First-principles data

r2SCAN meta-GGA run on hexagonal Ti₄AuInN₂ (space group #187) finished: T_c (μ* = 0.10) = 0.72 K, T_c (μ* = 0.16) = 0.00 K
PBEsol+SOC run on cubic Lu₄Ir₇Ge₆ (space group #229) finished: T_c (μ* = 0.10) = 0.00 K, T_c (μ* = 0.16) = 0.00 K
r2SCAN meta-GGA run on Cu3Au-type MgPt₃ finished: T_c (μ* = 0.10) = 1.8 K, T_c (μ* = 0.16) = 0.57 K
PBEsol+SOC run on rhombohedral Ba₂PtCu (space group #160) finished: T_c (μ* = 0.10) = 0.13 K, T_c (μ* = 0.16) = 0.00 K
r2SCAN meta-GGA run on Heusler MgNi2In (space group Fm-3m) finished: T_c (μ* = 0.10) = 0.00 K, T_c (μ* = 0.16) = 0.00 K
r2SCAN meta-GGA run on SrAg (space group Pnma) finished: T_c (μ* = 0.10) = 0.00 K, T_c (μ* = 0.16) = 0.00 K
PBEsol+SOC run on rhombohedral Ti₂Ir₃In₂ (space group #166) finished: T_c (μ* = 0.10) = 0.00 K, T_c (μ* = 0.16) = 0.00 K
r2SCAN meta-GGA run on hexagonal Pt₂Te (space group #194) finished: T_c (μ* = 0.10) = 1.1 K, T_c (μ* = 0.16) = 0.29 K
r2SCAN meta-GGA run on PdP3 (space group Im-3) finished: T_c (μ* = 0.10) = 9.0 K, T_c (μ* = 0.16) = 4.2 K
r2SCAN meta-GGA run on cubic Ni₃InN (space group #221) finished: T_c (μ* = 0.10) = 0.00 K, T_c (μ* = 0.16) = 0.00 K
r2SCAN meta-GGA run on trigonal Sc₃As₂S (space group #164) finished: T_c (μ* = 0.10) = 0.00 K, T_c (μ* = 0.16) = 0.00 K
PBEsol+SOC run on eta-AuSn4 (space group Ccce) finished: T_c (μ* = 0.10) = 2.8 K, T_c (μ* = 0.16) = 1.4 K
PBEsol+SOC run on rhombohedral Y₂VIr₃ (space group #166) finished: T_c (μ* = 0.10) = 0.37 K, T_c (μ* = 0.16) = 0.00 K
PBEsol+SOC run on L12 TaRh₃ finished: T_c (μ* = 0.10) = 0.00 K, T_c (μ* = 0.16) = 0.00 K
r2SCAN meta-GGA run on hexagonal CaZrNi₂As₂ (space group #194) finished: T_c (μ* = 0.10) = 0.51 K, T_c (μ* = 0.16) = 0.00 K
PBEsol+SOC run on hexagonal Sc₃Ir₂PdSn₃ (space group #189) finished: T_c (μ* = 0.10) = 0.00 K, T_c (μ* = 0.16) = 0.00 K